First-principles data

| compound | case | theory | result |
|---|---|---|---|
| gaseous ScH(NEtMe)2⁻ | doublet, anion of: bis(ethylmethylamido)hydridoscandium | ωB97X-D3(BJ) | Sc–H interatomic distance (central atom to ligand) 1.922 Å; Sc–N interatomic distance (central atom to ligand) 2.044 Å; smallest hydrogen–scandium–nitrogen angle 110 degrees; largest ∠H–Sc–N 112 degrees; N-Sc-N bond angle 118 degrees |
| gas-phase ligand exchange ScCp2Cl + Si2H6 → ScHCp2 + SiH3SiH2Cl | - | ωB97X-D3(BJ) | newly formed Sc–H bond distance in product 1 1.82 Å; BO_Mayer(Sc–H) of the new bond in product 1 0.96; Hirshfeld charge of Sc in the first product 0.40 e; Si–Cl internuclear separation for the new bond in the second-listed product 2.06 Å; Mayer bond order of the new Si-Cl bond in the second product 1.11; Hirshfeld charge of the reaction-site Si atom in the second product 0.25 e |